Simulation summary

PET-MAD-S 1.6 (machine-learned potential) predicts that RhPdBi4 (P4/mmm) has a modulus of rigidity (Hill average) of 15.88 GPa, a Hill Young's modulus E$_H$ of 44.58 GPa, an elastic modulus C$_{11}$ of 100.4 GPa, an elastic modulus C$_{12}$ of 80.86 GPa, an elastic modulus C$_{13}$ of 53.14 GPa and an elastic modulus C$_{33}$ of 122.2 GPa.
PET-OMAD-S+D3(BJ) (machine-learned potential) gives Al3GaTe10 (P1) an E$_{form}$ of -0.2 eV atom⁻¹.
hybrid DFT (HSE06) predicts that a (001) slab of MgIr$_2$O$_6$ (P4$_2$/mnm) (18.5 Å film) has a calculated band-gap energy of 0.0 eV.
DFT (r2SCAN) gives a vanadium-for-Pt substitution in platinum pernitride (PtN$_2$) (Pa$\bar{3}$) (1 in 8) a lattice parameter along the a axis of 4.834 Å, an average bond length at the dopant site (6 nearest neighbors) of 2.077 Å and a relative change in volume per atom of 0.350 %.
hybrid DFT (HSE06) predicts that a neutral Bi vacancy defect ($\mathrm{Vac_{Bi}}$) (site 1 of 2) in RbKSn$_2$Bi$_2$ (P3m1) (24-atom cell) (remark: doubtful) has a total magnetic moment per cell of 1 μB.
r2SCAN+SOC gives the (11-20) surface of Ti2PtAgAl2 (P-6m2) (6.6 Å film) a work function Φ of 4.7 eV.
hybrid DFT (HSE06) gives LaScGa$_2$ (P4/mmm) an elastic modulus C$_{33}$ of 118.7 GPa, an elastic modulus C$_{44}$ of 57.15 GPa and an isotropic Poisson ratio (VRH) of 0.264.
hybrid DFT (HSE06) predicts that a neutral interstitial Li atom ($\mathrm{Li_{i}}$) in silver bismuth tungstate (AgBiW$_2$O$_8$) (I$\bar{4}$) (24-atom cell, from the pure elements) (remark: doubtful: it includes the strain energy of another functional's geometry) has a defect formation enthalpy ΔH$_f$ of -0.3 eV.